Calculated properties

Crystal  System  Theory  Remark  Magnetic moment of the Mn solute [μB]
Mn at the grain boundary of a Σ3 (112)[1-10] symmetric tilt bicrystal of fcc Rh  taking the place of rhodium atoms, 2.83 solute atoms per square nanometre  DFT-PBEsol  the solute's site lies off the boundary plane  2.97